With r2SCAN meta-GGA, we obtain for Nb5Cu in #65 a formation energy per atom of 0.07 eV atom⁻¹.
With r2SCAN meta-GGA, we obtain for Y7Te in Cmcm a formation energy per atom of -0.38 eV atom⁻¹.
Calculations on G-phase Ta6Fe16Si7 with r2SCAN meta-GGA yield a formation energy per atom of -0.31 eV atom⁻¹.
With r2SCAN meta-GGA, we obtain for La3RuSi2 in Pnma a formation energy per atom of -0.69 eV atom⁻¹.
Calculations on Li2LaLuPd2Sn2 in #115 with r2SCAN meta-GGA yield a formation energy per atom of -0.79 eV atom⁻¹.
With r²SCAN+rVV10, we obtain for K2BeSe2 in #72 a formation energy per atom of -1.24 eV atom⁻¹.
Calculations on CaAl3 in #194 with r2SCAN meta-GGA yield a formation energy per atom of -0.26 eV atom⁻¹.
Calculations on HfPd4Zn3 in #51 with r2SCAN meta-GGA yield a formation energy per atom of -0.63 eV atom⁻¹.
Calculations on YPtZnGe2 in I-4m2 with r2SCAN meta-GGA yield a formation energy per atom of -0.72 eV atom⁻¹.
Calculations on Sc4CuGa3 in #25 with r2SCAN meta-GGA yield a formation energy per atom of -0.56 eV atom⁻¹.
Calculations on Rb3AcSb2Se6 in #12 with r²SCAN+rVV10 yield a formation energy per atom of -1.21 eV atom⁻¹.
Calculations on Cs2ThBr2Cl4 in C2/m with r²SCAN+rVV10 yield a formation energy per atom of -2.40 eV atom⁻¹.
Calculations on MnSiTe3 in #148 with r²SCAN+rVV10 yield a formation energy per atom of -0.29 eV atom⁻¹.
With r2SCAN meta-GGA, we obtain for Mg8ZnIn5 in I-4 a formation energy per atom of -0.05 eV atom⁻¹.
Calculations on SrIr2Sb2 in #129 with r2SCAN meta-GGA yield a formation energy per atom of -0.58 eV atom⁻¹.
With r²SCAN+rVV10, we obtain for MnV2S6 in #12 a formation energy per atom of -0.95 eV atom⁻¹.
Calculations on Zr5Fe4Rh in P4/mmm with r2SCAN meta-GGA yield a formation energy per atom of -0.20 eV atom⁻¹.
Calculations on NaYCd2O4 in #139 with r2SCAN meta-GGA yield a formation energy per atom of -2.14 eV atom⁻¹.
With r²SCAN+rVV10, we obtain for BaGdAuTe3 in Cmcm a formation energy per atom of -1.45 eV atom⁻¹.
With r2SCAN meta-GGA, we obtain for Sc3NiAg in #69 a formation energy per atom of -0.24 eV atom⁻¹.
With r²SCAN+U, we obtain for Cr2Ti3Nb(PO4)6 in #1 a formation energy per atom of -2.67 eV atom⁻¹.
Calculations on TaNb2Te4S2 in #156 with r²SCAN+rVV10 yield a formation energy per atom of -0.69 eV atom⁻¹.
Calculations on W18O49 in #10 with r²SCAN+U yield a formation energy per atom of -2.17 eV atom⁻¹. Measurements on it find a formation enthalpy of -13800 kJ/mol (monoclinic).
Calculations on Ba5Sr6 in #71 with r2SCAN meta-GGA yield a formation energy per atom of 0.06 eV atom⁻¹.